DFT results

Q: What does DFT (r2SCAN) give for Sn₂CoLa₆ in No. 189 (-1.5% isotropic strain within the (0001) plane)?
A: The calculated band gap E_g is 0.00 eV.

Task: estimate the DFT (PBEsol) result for RuWTi₂N₄ in No. 187.
Answer: calculated band gap E_g 0.00 eV

Q: What does hybrid DFT (HSE06) give for Al₃InAsSb₃ in No. 38?
A: The calculated band gap E_g is 1.02 eV.

Q: What does SOGGA11 give for FeB₂ in No. 191 (remark: doubtful: it relaxed to a cell whose proportions differ from the given one's by over 8%)?
A: The calculated band gap E_g is 0.00 eV.